compound & space group & case & functional & remark & result \\
\hline
CaSb$_{2}$ (calcium antimonide) & - & (010)-oriented slab, ca. 9 Å thick & PBE & doubtful & DOS within ~0.2 eV of E$_{F}$ 0.488 states/eV per atom \\
TaNbP$_{2}$ (tantalum niobium phosphide) & P$\bar{6}$m2 & (11$\bar{2}$0) surface, 6.6 Å thick film & PBEsol & - & DOS within ~0.2 eV of E$_{F}$ 0.591 states/eV per atom \\
Pd2HgCoO4 & C2/m & (100) surface, 17.7 Å film & LDA & - & DOS within ~0.2 eV of E$_{F}$ 0.648 states/eV per atom \\
LaMn$_{2}$Ge$_{2}$ (lanthanum manganese germanide) & I4/mmm & (101) surface, 3.8 Å thick film & PBE & - & DOS within ~0.2 eV of E$_{F}$ 0.875 states/eV per atom; spin polarisation near the Fermi level -20.60 %; largest single-site spin moment (m$_{max}$) 3.244 Bohr magnetons \\
Co-Pd compound CoPd & P$\bar{6}$m2 & (11$\bar{2}$0) surface, 5.3 Å thick film & PBEsol & - & DOS within ~0.2 eV of E$_{F}$ 1.341 states/eV per atom; spin polarisation near the Fermi level -80.95 %; largest single-site spin moment (m$_{max}$) 2.069 Bohr magnetons \\
CoB (cobalt boride) & Pnma & (100) surface, 10.2 Å thick film & PBEsol & doubtful & DOS within ~0.2 eV of E$_{F}$ 0.545 states/eV per atom \\
CsCl-type CoFe & - & (110) surface, 10.1 Å thick film & LDA & - & DOS within ~0.2 eV of E$_{F}$ 0.777 states/eV per atom; spin polarisation near the Fermi level -57.10 %; largest single-site spin moment (m$_{max}$) 2.794 Bohr magnetons \\
Pt2Ni3Cu & - & (001) film, about 12 Å thick ({101} on the underlying tetragonal axes) & LDA & doubtful & DOS within ~0.2 eV of E$_{F}$ 1.748 states/eV per atom \\
Cu-Ru compound CuRu$_{3}$ & Pm$\bar{3}$m & (111) surface, 6.5 Å thick film & r2SCAN & - & DOS within ~0.2 eV of E$_{F}$ 0.938 states/eV per atom; spin polarisation near the Fermi level 21.93 %; largest single-site spin moment (m$_{max}$) 0.729 Bohr magnetons \\
Mn-Co compound MnCo$_{2}$ & P$\bar{3}$m1 & - & r2SCAN & - & DOS within ~0.2 eV of E$_{F}$ 1.428 states/eV per atom; average band velocity magnitude at E$_{F}$ 3.082 10⁵ m/s \\
WSiC2 & P3m1 & (11-20) surface, 9.3 Å film & optB86b-vdW & - & DOS within ~0.2 eV of E$_{F}$ 0.348 states/eV per atom \\
In2Te3 & R-3m & sheet, 2 layers & PBEsol+D3(BJ) & - & DOS within ~0.2 eV of E$_{F}$ 0.371 states/eV per atom \\
WMoN$_{2}$ (tungsten molybdenum nitride) & P$\bar{3}$m1 & (10$\bar{1}$0) surface, 9.8 Å thick film & r2SCAN+D3(BJ) & - & DOS within ~0.2 eV of E$_{F}$ 0.371 states/eV per atom \\
Pd-Zn-Al compound PdZnAl$_{4}$ & R$\bar{3}$m & (11$\bar{2}$0) surface, 4.2 Å thick film & PBEsol & - & DOS within ~0.2 eV of E$_{F}$ 0.489 states/eV per atom \\
LaSe & - & (001) film, about 9 Å thick & WC & - & DOS within ~0.2 eV of E$_{F}$ 0.483 states/eV per atom \\
rutile VO2 & P42/mnm & (100) surface, 13.7 Å film & PBEsol & - & DOS within ~0.2 eV of E$_{F}$ 0.471 states/eV per atom; spin polarisation near the Fermi level 91.09 %; largest single-site spin moment (m$_{max}$) 1.261 Bohr magnetons \\
Ag & - & - & PBEsol & doubtful & DOS within ~0.2 eV of E$_{F}$ 0.264 states/eV per atom \\
La-Au compound LaAu & Pm$\bar{3}$m & (110) surface, 5.3 Å thick film & PBE & - & DOS within ~0.2 eV of E$_{F}$ 1.143 states/eV per atom \\
ZrTiSi$_{2}$ (zirconium titanium silicide) & Pmc2$_{1}$ & (010) surface, 10.4 Å thick film & PBE & - & DOS within ~0.2 eV of E$_{F}$ 0.744 states/eV per atom \\
Cu3Si & - & (100) film, about 7 Å thick, with Au for the outermost Cu & LDA & - & DOS within ~0.2 eV of E$_{F}$ 0.384 states/eV per atom \\
PdSeTe & P3m1 & (11$\bar{2}$0) surface, 9.8 Å thick film & r2SCAN & - & DOS within ~0.2 eV of E$_{F}$ 0.252 states/eV per atom \\
CrGeTe2 & - & (10-10) film, about 11 Å thick (on the ordered crystal's own axes), with S for the outermost Te & PBEsol & - & DOS within ~0.2 eV of E$_{F}$ 0.362 states/eV per atom; spin polarisation near the Fermi level 98.84 %; largest single-site spin moment (m$_{max}$) 3.491 Bohr magnetons \\
WC-type CTa & P$\bar{6}$m2 & (11$\bar{2}$0) surface, 7.6 Å thick film & PBE & doubtful & DOS within ~0.2 eV of E$_{F}$ 0.363 states/eV per atom \\
C$_{2}$Hf$_{3}$N & I4/mmm & - & r2SCAN & - & DOS within ~0.2 eV of E$_{F}$ 0.176 states/eV per atom \\
α-NiS & - & - & WC & - & DOS within ~0.2 eV of E$_{F}$ 0.655 states/eV per atom \\
Ta-Al compound TaAl & P$\bar{6}$m2 & - & optB86b-vdW & - & DOS within ~0.2 eV of E$_{F}$ 0.507 states/eV per atom; average band velocity magnitude at E$_{F}$ 5.689 10⁵ m/s \\
TaWO$_{4}$ (tantalum tungsten oxide) & Cmmm & (010) surface, 10.6 Å thick film & PBE & doubtful & DOS within ~0.2 eV of E$_{F}$ 0.427 states/eV per atom \\
Ni-Cu compound NiCu$_{2}$ & - & (010)-oriented slab, approximately 7 Å thick, with Al on the outermost Cu sites & PBEsol & - & DOS within ~0.2 eV of E$_{F}$ 0.504 states/eV per atom \\
C$_{2}$InSbTi$_{4}$ & P$\bar{6}$m2 & (11$\bar{2}$0) surface, 6.4 Å thick film & LDA & - & DOS within ~0.2 eV of E$_{F}$ 0.632 states/eV per atom \\
Ta2SnSe6 & C2/m & sheet, 1 layer & LDA & - & DOS within ~0.2 eV of E$_{F}$ 0.325 states/eV per atom \\
Ti-Ta-Al compound TiTaAl$_{6}$ & C2/m & (010) surface, 3.8 Å thick film & PBEsol & - & DOS within ~0.2 eV of E$_{F}$ 0.951 states/eV per atom \\
Zr$_{2}$N (zirconium nitride) & P4$_{2}$/mnm & (001) surface, 6.6 Å thick film & r2SCAN & - & DOS within ~0.2 eV of E$_{F}$ 0.791 states/eV per atom \\